Calculated properties

HfO₂:Mg (Pca2₁, 3.12% cation-site substitution, 1.56% of O sites vacant for charge balance), (001) film, biaxial strain ε = +2%, one quasi-random cation arrangement in a Hf₃₁MgO₆₃ cell by DFT-LDA (remark: not checked against measurements) → calculated E_gap (counting any defect levels) 3.69 eV
MgO (Fm-3m), N on O's site next to interstitial H, in its lowest form at each charge by r²SCAN (remark: the pair may not be bound; not checked against measurements) → trap level Et − Ev (0/-2) 5.50 eV, dε(0/-2)/dP, referenced to the VBM 37 meV/GPa, pressure coefficient of EC − ε(0/-2) 24 meV/GPa
gaseous Ru(NH2)2, name: diamidoruthenium by ωB97M-V without VV10//ωB97X-D3(BJ) (remark: not checked against measurements; a ground state's spin is unsure) → mean static electronic polarisability 9.57 Å3
bare molybdenum(110), 2,2,6,6-tetramethyl-3,5-heptanedione (enol) adsorbed, in-plane cell area 1.54 nm², pressure of the gas 10 Pa by transition-state theory on rev-vdW-DF2//r2SCAN+rVV10 (remark: this method missed its lab check on desorption) → log10 of the fractional coverage of physisorbed or chemisorbed intact molecules in equilibrium with the gas at 250 °C, not counting reactions 0.0
NH₂/NH-terminated amorphous Si₃N₄ (4.3 NH₂/nm², 4.3 NH/nm²), reaction [C2H2N3]* + Hf(NMe2)4 → NMe2* + [C2H2N3]Hf(NMe2)3 (Hf(NMe2)4 = tetrakis(dimethylamido)hafnium) at a full inhibitor layer of 1,2,4-triazole (bound by triazole + NH2* → C2H2N3* + NH3; 3.4 per nm²), less one molecule per cell,, in-plane cell area 1.16 nm², pressure of the gas 10 Pa by transition-state theory on rev-vdW-DF2//r2SCAN+rVV10 (remark: not checked against measurements; its edge-sharing tetrahedra may be unusually reactive; one patch of a glass that a learned potential made; the slab has a lower form; with estimated vibrations) → log10 of the net rate per site in s⁻¹ at 150 °C, for this reaction in the absence of competing ones -16.6, log10 of the net rate per site in s⁻¹ at 250 °C, for this reaction in the absence of competing ones -14.5, log10 of the net rate per site in s⁻¹ at 350 °C, for this reaction in the absence of competing ones -13.0
α-quartz silica, N–S defect pair (N_O–S_O), charge state +1, C1 symmetry by r²SCAN → length of the defect's N-S bond 1.744 Å, net spin magnetic moment 0 μ_B
low-density amorphous InGaZnO₄ (4.75 g/cm³), Zn atom (bonded to 4 O; to 3 O without the defect; 2.45 Å from the defect) at interstitial H (charge -1; as a hydroxyl; nearest metals Zn at 2.4 Å, In at 2.7 Å, Ga at 3.0 Å, Zn at 3.4 Å and Zn at 4.0 Å) by r²SCAN (remark: not checked against measurements; a learned potential made the glass; metals trap two of the electrons, and in HSE06 such forms are almost never as stable as charge +1; includes a lasting rearrangement of the glass; without the cell's charged background, about 0.2 eV higher per unit of positive charge; with the core hole its sign may differ) → initial-state Zn 1s core-level binding energy shift relative to the Zn average in the defect-free film 0.29 eV, Zn 1s binding energy shift in the initial-state approximation, relative to the same atom without the defect -0.24 eV
atomic N on the Si-terminated ZrSi2(021) surface, axes c < a < b, 1.6 N atoms/nm², most stable site by BEEF-vdW on rescaled rev-vdW-DF2 geometries (remark: the same calculation in rev-vdW-DF2 missed its lab check on pure metals) → N chemisorption energy (gas ref. NH₃ − 3/2 H₂, exothermic negative) -0.14 eV
oxygen vacancy in amorphous gallium–zinc oxide (Ga:Zn atomic ratio 5:1), 174-atom model no. 2 by r2SCAN + transition-state theory (remark: a learned potential made the glass; not checked against measurements) → Ea of defect diffusion in charge state +2, 100–400 °C 1.46 eV, log10 D0 (cm²/s), q = +2, 100–400 °C -1.7
α-alumina (R3̄c, No. 167), O vacancy (V_O), charge 0, atom: O with 4 Al at 1.86 to 1.96 Å, 2.5 Å from the defect by HSE06 ΔSCF on r2SCAN geometries (remark: such values missed their lab check) → O 1s core-level shift relative to the perfect crystal -0.01 eV
ruthenium aluminide (Pm3̄m, No. 221), unsupported (110) film with a thickness of 0.84 nm, made, 4 monolayers by r²SCAN (remark: magnetic here, unlike the bulk, perhaps spuriously; functionals differ widely on its moments) → largest local magnetic moment on any atom 0.35 μ_B, lowest site magnetic moment (largest moment taken as positive) -0.01 μ_B, net magnetic moment per 8-atom cell (sum of atomic moments) 0.84 μ_B
decomposition of chemisorbed OH into hydrogen and oxygen adatoms on Ir(111) pre-covered with 9.7 oxygen atoms per nm², slab area 1.03 × 10⁻¹⁴ cm² per cell by RPBE//rev-vdW-DF2 (remark: not checked against measurements; the layer rearranges into a higher form than its reference, and a lower one may exist; the search may have missed a lower arrangement of the layer) → reaction energy for separately adsorbed reactants and products 1.11 eV